- rhombohedral SbBr₃ (space group R-3, no. 148): r2SCAN+D3(BJ) a 7.174 Å, c 19.16 Å, theoretical density 4.218 g cm⁻³, average nearest-neighbour interatomic distance 2.621 Å, average interlayer distance d 6.385 Å [observed: SbBr3 (phase not stated): density = 4.35 g/cm³ (298 K)]
- NbWCN (space group P3m1): r2SCAN meta-GGA a 2.931 Å, c 5.747 Å, theoretical density 11.76 g cm⁻³, average nearest-neighbour interatomic distance 2.193 Å, shortest interatomic distance 2.162 Å
- hexagonal SbNbS₄ (space group P-6m2, no. 187), Br substitutional on S (BrS) (next to 3 Sb), site fraction 1/16: PBE+D3(BJ) a 3.430 Å, c 12.31 Å, average nearest-neighbor distance at the 3-coordinate dopant site 2.946 Å, volume change per atom 3.732 %
- Hf₃Se₅S, sheet: GGA-PBE a 3.759 Å, b-axis lattice constant 9.909 Å, average nearest-neighbour interatomic distance 2.640 Å, thickness excluding van der Waals radii 3.199 Å, mean separation ⟨d⟩ between sulfur and its 3 closest neighbors 2.555 Å
- orthorhombic InCl (space group Cmcm, no. 63), Cd substitutional on In (CdIn), doped with 12.5% cadmium: rVV10 a 4.356 Å, b-axis lattice constant 12.19 Å, c 4.334 Å, average nearest-neighbor distance at the 5-coordinate dopant site 3.005 Å, volume change per atom -2.977 %
- rhombohedral ScInO₃ (space group R-3, no. 148): DFT-LDA a 5.361 Å, c 14.19 Å, theoretical density 5.860 g cm⁻³, average nearest-neighbour interatomic distance 2.053 Å, shortest interatomic distance 2.041 Å
- rhombohedral Sn₃Si₇ (space group R3m, no. 160): GGA-PBEsol a 4.078 Å, c 50.09 Å
- TaMoS2Te2 (space group Cm): PBE+D3(BJ) a 26.81 Å, b-axis lattice constant 3.321 Å, c 5.916 Å, theoretical density 7.701 g cm⁻³, average nearest-neighbour interatomic distance 2.529 Å, β (conventional cell) 102.5 degrees
- trigonal Cd₃S₂Se (space group P3m1, no. 156): r2SCAN meta-GGA a 4.215 Å, c 10.34 Å
- hexagonal TiMoN₂ (space group P-6m2, no. 187), C substitutional on N (CN), 12.5% C-doped, under +0.8% (0001) epitaxial strain: GGA-PBE a 2.889 Å, c 5.581 Å, average nearest-neighbor distance at the 6-coordinate dopant site 2.173 Å, volume change per atom 0.241 %
- rhombohedral TaNbC₂ (space group R-3m, no. 166): r2SCAN meta-GGA a 3.163 Å, c 15.52 Å
- Ge4STeSe2 (space group Pm), Sb substituting for Ge (site 2 of 4), 1 in 16: rVV10 a 4.610 Å, b-axis lattice constant 3.958 Å, c 11.33 Å, average distance from the dopant site to its nearest neighbor 2.615 Å, volume change per atom 0.651 %
- orthorhombic ZrPtSi₂ (space group Pmn2₁, no. 31): GGA-PBEsol a 4.063 Å, b-axis lattice constant 5.745 Å, c 5.289 Å, theoretical density 9.214 g cm⁻³, average nearest-neighbour interatomic distance 2.570 Å, shortest interatomic distance 2.503 Å
- monoclinic AuLiTe₄ (space group P2/c, no. 13): GGA-PBEsol a 8.901 Å, b-axis lattice constant 4.379 Å, c 10.01 Å, theoretical density 7.217 g cm⁻³, average nearest-neighbour interatomic distance 2.698 Å, β (conventional cell) 122.6 degrees
- cubic Ag (space group Fm-3m, no. 225), substitutional Mn (MnAg), site fraction 1/27: DFT-LDA a 3.998 Å, average nearest-neighbor distance at the 12-coordinate dopant site 2.808 Å, volume change per atom -0.467 %
- BeGeS3 (space group R3m), Bi substituting for Ge, 1 in 7: PBE+D3(BJ) a 3.456 Å, c 27.58 Å, average nearest-neighbor distance at the 6-coordinate dopant site 2.665 Å, volume change per atom 2.341 %
- monoclinic Ru₂O₃ (space group C2/c, no. 15): GGA-PBE a 8.343 Å, b-axis lattice constant 5.298 Å, c 5.443 Å, β (conventional cell) 118.0 degrees
- CrO₂, (001) film, film thickness ~7 Å: GGA-PBEsol a 6.218 Å, b-axis lattice constant 6.218 Å, average nearest-neighbour interatomic distance 1.776 Å, thickness excluding van der Waals radii 6.238 Å
- rhombohedral TiTa₃C₃ (space group R3m, no. 160), P substitutional on C (PC) (site 1 of 3), doped with 4.76% phosphorus: DFT-LDA a 3.086 Å, c 30.01 Å, average nearest-neighbor distance at the 6-coordinate dopant site 2.330 Å, volume change per atom 1.649 %
- orthorhombic TaMo₂ReS₈ (space group Imm2, no. 44): PBE+D3(BJ) a 3.164 Å, b-axis lattice constant 24.21 Å, c 5.479 Å
- tetragonal ZrSiTe (space group P4/nmm, no. 129): r2SCAN+D3(BJ) a 3.664 Å, c 9.985 Å, theoretical density 6.118 g cm⁻³, average nearest-neighbour interatomic distance 2.775 Å, average interlayer distance d 9.986 Å [observed: a = 3.69, c = 9.496 Å (tetragonal, single crystal), density = 6.309 g/cm³ (tetragonal, X-ray density from lattice parameters)]
- orthorhombic Zn₄SeTe₃ (space group Amm2, no. 38): r2SCAN meta-GGA a 4.248 Å, b-axis lattice constant 8.494 Å, c 12.00 Å
- orthorhombic Ta₃B₄ (space group Immm, no. 71), C substitutional on B (CB) (9-fold site), site fraction 1/20: r2SCAN meta-GGA a 3.125 Å, b-axis lattice constant 3.285 Å, c 13.99 Å, average nearest-neighbor distance at the 2-coordinate dopant site 1.831 Å, volume change per atom -0.439 %
- orthorhombic FeNi₄ (space group Immm, no. 71): DFT-LDA a 2.427 Å, b-axis lattice constant 3.449 Å, c 12.16 Å, theoretical density 9.485 g cm⁻³, average nearest-neighbour interatomic distance 2.422 Å, shortest interatomic distance 2.421 Å [observed: Fe0.2Ni0.8 (alloy, fcc, Fm-3m): density = 8.65 g/cm³ (298 K)]
- chalcopyrite CuInS₂ (space group I-42d, no. 122), Si substitutional on In (SiIn), doped with 25% silicon: GGA-PBEsol a 5.416 Å, c 11.06 Å, average nearest-neighbor distance at the 4-coordinate dopant site 2.213 Å, volume change per atom -2.553 %
- trigonal Mg₂VBr₆ (space group P-31m, no. 162), Ni substitutional on Mg (Ni(Mg)), site fraction 1/6: GGA-PBEsol a 6.501 Å, c 5.897 Å, average nearest-neighbor distance at the 6-coordinate dopant site 2.564 Å, volume change per atom -1.969 %
- Cu2ScAlO4 (space group P2/m), Cd substituting for Cu (4-fold site), 12.5% Cd: GGA-PBEsol a 5.280 Å, b-axis lattice constant 3.017 Å, c 6.035 Å, average nearest-neighbor distance at the 2-coordinate dopant site 2.111 Å, volume change per atom 1.751 %
- trigonal In₃AlN₄ (space group P3m1, no. 156), Pb substitutional on In (PbIn) (site 1 of 3), site fraction 1/12: GGA-PBEsol a 3.437 Å, c 11.28 Å, average nearest-neighbor distance at the 4-coordinate dopant site 2.216 Å, volume change per atom 1.467 %
- orthorhombic Ta₂O₅ (space group Cmmm, no. 65), with +1.5% equibiaxial strain applied parallel to (001): GGA-PBE a 3.929 Å, b-axis lattice constant 13.35 Å, c 3.879 Å
- monoclinic Pb₆SeS₅ (space group C2/m, no. 12), Bi substitutional on Pb (BiPb) (site 1 of 2), doped with 5.56% bismuth: GGA-PBE a 7.416 Å, b-axis lattice constant 12.79 Å, c 7.419 Å, average nearest-neighbor distance at the 6-coordinate dopant site 2.909 Å, volume change per atom -0.065 %
- rhombohedral TiSi₄C₅ (space group R3m, no. 160), P substitutional on Si (PSi) (site 2 of 4), site fraction 1/16: r2SCAN meta-GGA a 3.104 Å, c 38.90 Å, average nearest-neighbor distance at the 4-coordinate dopant site 1.842 Å, volume change per atom -0.395 %
- tetragonal FeNiB₂ (space group I-4m2, no. 119), Cu substitutional on Ni (CuNi), doped with 10% copper: GGA-PBEsol a 2.932 Å, c 14.54 Å, average nearest-neighbor distance at the 7-coordinate dopant site 2.214 Å, volume change per atom 0.456 %